monoclinic K2LiScI3Br3 (Cm, #8) by DFT-r2SCAN → mean Br–neighbor distance (2 nearest neighbors) 2.683 Å, mean I–neighbor distance (2 nearest neighbors) 2.971 Å